Calculations on the (11-20) facet of Pb3Mg2S4Se (R-3m) (4.0 Å thick film) with r²SCAN yield an ionisation energy of 5.51 eV. With PBEsol, we obtain for Cd substituting for Ag in Ag3NbS4 (P-43m) (1 in 12) a substitution energy of 0.59 eV. Calculations on the (100) facet of Al3Ag (P4/nmm) (8.6 Å thick film) with TM yield a density of states within about 0.2 eV of the Fermi energy of 0.391 states/eV per atom. Calculations on the (101) surface of Pt4GaSn (P4/mmm) (13.7 Å film) with HSE06 (remark: doubtful) yield a density of states within about 0.2 eV of the Fermi energy of 0.347 states/eV per atom. With PBEsol, we obtain for a neutral N vacancy (site 4 of 5) in In4Ga2N5As (P1) (24-atom cell) a density of states within about 0.4 eV of the Fermi energy of 0.173 states/eV per atom. Calculations on a beryllium dopant on a germanium site (Be_Ge) in Mn3Ge (P63/mmc) (doped with 16.7% beryllium) with PBEsol yield an a-axis length of 5.036 Å, a lattice parameter c of 4.074 Å, a ⟨d_NN⟩ (dopant site, 12-fold coordination) of 2.465 Å and a relative change in mean atomic volume of -2.640 %. With PET-OMat-S (machine-learned potential), we obtain for SnPb5S4Se2 (P-3m1) a Hill shear modulus of 25.21 GPa, an E_Hill of 64.50 GPa, an elastic stiffness constant C11 of 79.95 GPa, an elastic stiffness constant C12 of 26.55 GPa, an elastic stiffness constant C13 of 38.89 GPa and an elastic stiffness constant C33 of 69.89 GPa. With PBEsol, we obtain for the (110) surface of Mg3Sc4Ru (P4/mmm) (4.5 Å film) a workfunction of 3.44 eV.